Task: estimate the DFT-r2SCAN result for HfTe (P4/nmm).
Answer: density 9.85 g/cm³, cohesive energy (E_coh) 5.10 eV atom⁻¹ and DOS at the Fermi level 0.599 per eV per atom

Q: What does DFT-r2SCAN give for VRuYO₆ (Pna2₁)?
A: The density is 5.56 g/cm³, the energy above the convex hull of competing phases is 122 meV per atom and the cohesive energy (E_coh) is 6.04 eV atom⁻¹.

Q: What does r²SCAN+rVV10 give for SnFeAs (Fmmm)?
A: The density is 7.84 g/cm³, the energy above the convex hull of competing phases is 242 meV per atom, the cohesive energy (E_coh) is 3.66 eV atom⁻¹ and the DOS at the Fermi level is 0.22 per eV per atom.

Task: estimate the DFT-r2SCAN result for beryllium orthosilicate (Be₂SiO₄) (I4̄).
Answer: density 3.07 g/cm³, energy above the convex hull of competing phases 109 meV per atom and cohesive energy (E_coh) 6.28 eV atom⁻¹
Experiment gives Be2SiO4 (phenazite, R-3) a density of 3 g/cm³ (298 K).

Task: estimate the DFT-r2SCAN result for SnBaSb₂S₆ (C2/c).
Answer: density 3.72 g/cm³, energy above the convex hull of competing phases 123 meV per atom and cohesive energy (E_coh) 3.53 eV atom⁻¹

Task: estimate the DFT-r2SCAN result for Ti2V4CoGa3 (R-3m).
Answer: density 6.65 g/cm³, energy above the convex hull of competing phases 111 meV per atom, cohesive energy (E_coh) 4.41 eV atom⁻¹ and DOS at the Fermi level 0.58 per eV per atom

Q: What does r²SCAN+U give for WMnBa₄LiTeO₁₂ (P3m1)?
A: The density is 6.69 g/cm³ and the energy above the convex hull of competing phases is 1 meV per atom.

Task: estimate the DFT-r2SCAN result for AlMnBa₂N₃ (P1̄).
Answer: density 5.20 g/cm³ and cohesive energy (E_coh) 4.45 eV atom⁻¹

Q: What does r²SCAN+rVV10 give for MgCoS2 (Cm)?
A: The density is 3.49 g/cm³, the energy above the convex hull of competing phases is 23 meV per atom, the cohesive energy (E_coh) is 4.31 eV atom⁻¹ and the DOS at the Fermi level is 0.07 per eV per atom.

Task: estimate the DFT-r2SCAN result for Be₆P₃N (Ia3̄).
Answer: density 2.35 g/cm³, energy above the convex hull of competing phases 204 meV per atom and cohesive energy (E_coh) 4.12 eV atom⁻¹

Task: estimate the DFT-r2SCAN result for Sn₂Sr₅Ge (I4/m).
Answer: density 4.37 g/cm³, energy above the convex hull of competing phases 62 meV per atom, cohesive energy (E_coh) 3.11 eV atom⁻¹ and DOS at the Fermi level 0.50 per eV per atom

Task: estimate the DFT-r2SCAN result for Hf₆Ge (C2/m).
Answer: density 12.93 g/cm³, energy above the convex hull of competing phases 52 meV per atom, cohesive energy (E_coh) 6.26 eV atom⁻¹ and DOS at the Fermi level 0.61 per eV per atom